Simulation summary

Ir(NH2)⁻ formation by gas-phase elimination of atomic Cl from IrCl(NH2)⁻
functional: ωB97M-V//ωB97X-D3(BJ)
remark: not checked against measurements
dissociation energy D_0: 5.25 eV

anion dissociation (TeO3⁻ → TeO2 + O⁻, gas phase)
functional: ωB97M-V//ωB97X-D3(BJ)
remark: not checked against measurements
dissociation energy D_0: 4.16 eV

gas-phase release of a singly charged oxygen cation from NbOBr⁺ to form NbBr
functional: ωB97M-V//ωB97X-D3(BJ)
remark: not checked against measurements
dissociation energy D_0: 13.36 eV

gas-phase dissociation GaMe2(SiMe3)⁻ → GaMe2 + SiMe3⁻
functional: ωB97M-V//ωB97X-D3(BJ)
remark: not checked against measurements
dissociation energy D_0: 2.21 eV

gas-phase dissociation SiMe2(OH)⁺ → SiMe(OH) + CH3⁺
functional: ωB97M-V//ωB97X-D3(BJ)
remark: not checked against measurements
dissociation energy D_0: 5.82 eV

the gas-phase dissociation MoOCl(NEtMe)⁺ → MoCl(NEtMe)⁺ (rearranged) + O
functional: ωB97M-V//ωB97X-D3(BJ)
remark: not checked against measurements
dissociation energy D_0: 5.71 eV

gas-phase dissociation InMe2(CH2Ph)⁺ → InMe(CH2Ph) + CH3⁺
functional: ωB97M-V//ωB97X-D3(BJ)
remark: not checked against measurements
dissociation energy D_0: 5.44 eV

gas-phase dissociation RhCp(CO)(PH3)⁺ → RhCp(CO)⁺ + PH3
functional: ωB97M-V//ωB97X-D3(BJ)
remark: not checked against measurements
dissociation energy D_0: 1.98 eV

gas-phase F-loss channel [ZnFBr]⁺ → [ZnBr]⁺ + F
functional: ωB97M-V//ωB97X-D3(BJ)
remark: not checked against measurements
dissociation energy D_0: 2.67 eV

gas-phase dissociation thd⁻ → (CH3)3CC(O)CHCO + tBu⁻, parent molecule: the neutral radical of the 2,2,6,6-tetramethyl-3,5-heptanedionato ligand
functional: ωB97M-V//ωB97X-D3(BJ)
remark: not checked against measurements
dissociation energy D_0: 3.82 eV

Ge(NH2)⁻ formation by gas-phase elimination of atomic H from GeH(NH2)⁻
functional: ωB97M-V//ωB97X-D3(BJ)
remark: not checked against measurements
dissociation energy D_0: 2.87 eV

gas-phase dissociation HfH(vinyl)3⁺ (rearranged) → HfH(vinyl)2⁺ + C2H3
functional: ωB97M-V//ωB97X-D3(BJ)
remark: not checked against measurements
dissociation energy D_0: 3.38 eV